{"compound": "CH3C(C)C* dissociation into CH3CC* and C* on Ru(0001)", "method": "RPBE//rev-vdW-DF2", "activation barrier from the adsorbed reactant [eV]": 0.84}
{"compound": "PtCl2(CO)2* → PtCl2(CO)* + CO* on Si-terminated PtSi(011) (b < a < c)", "method": "RPBE//rev-vdW-DF2", "remark": "a pose with a barely broken bond is lower; it probably has a faster way to split; only an estimate, as no saddle converged; the top lies below the separated reactants or products", "activation barrier from the adsorbed reactant [eV]": -0.09}